{"formula": "B_Si in the vicinity of the HfO₂/Si(001) interface", "case": "8.6 Å deep in Si, interface 1, top HfO₂/Si(001) interface", "xc": "HSE", "remark": "one site in one model; shallow levels aren't counted", "defect charge stable across the Si bandgap [e]": -1}
{"formula": "regular Si-Si bond with added H and F near the interface of SiO2 on Si(001) (model 2)", "case": "Si side of interface 1, d = 1.9 Å", "xc": "HSE", "remark": "one site in one model; shallow levels aren't counted", "defect charge stable across the Si bandgap [e]": 0.00}
{"formula": "Si DB (back bonds: 2 Si, 1 O) + H near the HfSiO₄/Si(001) interface", "case": "0.7 Å deep in Si, interface 1, top HfSiO₄/Si(001) interface", "xc": "HISS", "remark": "one site in one model; shallow levels aren't counted; a lower structure may be missing", "defect charge stable across the Si bandgap [e]": 0.00}
{"formula": "interstitial H near the Si(111)/Si₃N₄ interface", "case": "0.9 Å from interface 1 in a-Si₃N₄, bonded to 1 N for q = +1 and to 1 N for q = -1", "xc": "HISS", "remark": "one site in one model; shallow levels aren't counted", "defect charge stable across the Si bandgap [e]": 1}
{"formula": "O vacancy near the interface of Hf₀.₅Zr₀.₅O₂ on SiO₂ on Si(001)", "case": "lower Si(001) face, interface 4 with a-SiO₂, site 1.3 Å into the SiO₂, bonded to 2 Si", "xc": "HSE", "remark": "one site in one model; shallow levels aren't counted", "defect charge stable across the Si bandgap [e]": 0.00}
{"formula": "Ti on Si's site near the interface of Si4O5N2 on Si(001)", "case": "1.5 Å into the amorphous Si4O5N2 from interface 2, at a site bonded to 1 N + 3 O", "xc": "HSE", "remark": "one site in one model; shallow levels aren't counted", "defect charge stable across the Si bandgap [e]": 0.00}